1. CdI₂, 2D form: GGA-PBEsol ionization potential 6.28 eV
2. GaGeInTe₃ [P3m1], (112̄0) face, 6.3-Å-thick slab: GGA-PBEsol ionization potential 4.42 eV
3. Ag₂As₂Si [I4̄2d], (110) face, 12.0-Å-thick slab: HSE ionization potential 5.34 eV
4. Mo₅S₇SeTe₂, 2D form: rMS-RPBEl (remark: doubtful) ionization potential 5.43 eV
5. Ge₂SeSnTe₂ [Cm], (010) face, 6.3-Å-thick slab: GGA-PBEsol ionization potential 4.61 eV
6. BiInS₂ [C2/m], (010) face, 3.7-Å-thick slab: GGA-PBEsol ionization potential 5.34 eV
7. Ag3AsS4 [Pmn21], (100) surface, 11.6 Å film: MS0 ionization potential 5.82 eV
8. Pt₂S₂Se₄Zr [Cm], 2D form, 2-layer slab: optB88-vdW (remark: doubtful) ionization potential 5.76 eV
9. BaReF6 [R-3m], (11-20) surface, 11.2 Å film: HSE ionization potential 6.92 eV
10. CaZnSi [P63/mmc], (11-20) surface, 10.4 Å film: r2SCAN+rVV10 ionization potential 4.07 eV
11. GaIn₃P₃Sb [Amm2], (010) face, 8.4-Å-thick slab: GGA-PBEsol ionization potential 4.57 eV
12. S₂Y [P2₁/c], (001) face, 15.4-Å-thick slab: optB86b-vdW ionization potential 5.31 eV
13. SSn₅Te₄ [R3̄m], (112̄0) face, 8.8-Å-thick slab: GGA-PBEsol ionization potential 4.53 eV
14. AgO₂Rb [Cmcm], (100) face, 9.3-Å-thick slab: LDA ionization potential 4.09 eV
15. CaGeO₆Se [P312], (112̄0) face, 7.3-Å-thick slab: rVV10 ionization potential 7.21 eV
16. BGaN₂ [P3m1], (112̄0) face, 7.2-Å-thick slab: r²SCAN ionization potential 5.40 eV
17. InPRb [C2/m], (010) face, 10.4-Å-thick slab: HSE ionization potential 2.83 eV
18. MoSSe₃W, neutral selenium vacancy (site 1 of 3) in a sheet, 36-atom supercell: r2SCAN-L (remark: doubtful) ionization potential 5.58 eV
19. GeO₄Ra₂ [I4/mmm], (100) face, 10.1-Å-thick slab: HISS ionization potential 4.54 eV
20. W2Se3Te [Pm], sheet, 1 layer: rev-vdW-DF2 (remark: doubtful) ionization potential 5.18 eV
21. Pt₃Se₁₀Zr₂ [C2/m], 2D form, 1L: LDA ionization potential 5.51 eV
22. As₂K₂Pt [Cmcm], (100) face, 12.6-Å-thick slab: LDA ionization potential 2.08 eV
23. GaInP₂ [R3̄m], (112̄0) face, 9.9-Å-thick slab: LDA ionization potential 5.00 eV
24. BiLaO₄, slab cut parallel to the (001) plane, thickness ≈ 10 Å, indices referred to the ordered cell, Se substituted for the outermost O: vdW-DF-cx ionization potential 5.73 eV
25. BaNiO2 [Cmcm], (100) surface, 14.1 Å film: r2SCAN+rVV10 ionization potential 3.08 eV
26. half-Heusler RhSbTh, (110) face, 11.7-Å-thick slab: r²SCAN ionization potential 3.56 eV
27. Pb₄Se₂SnTe₃ [I4mm], (100) face, 8.9-Å-thick slab: r²SCAN ionization potential 4.62 eV
28. SrPb4Se5 [Immm], (010) surface, 12.2 Å film: GGA-PBEsol ionization potential 4.38 eV
29. Al₂GaTe₃ [C2/m], 2D form, 1L: rVV10 ionization potential 5.14 eV
30. GeO₄Sn [Pmmm], (001) face, 9.8-Å-thick slab: r²SCAN ionization potential 6.99 eV
31. Cu₂HgS₃SeSi [Cm], (010) face, 7.8-Å-thick slab: HSE12s+SOC ionization potential 6.65 eV
32. HgZnSe2 [I-42d], (110) surface, 6.3 Å film: LDA ionization potential 5.76 eV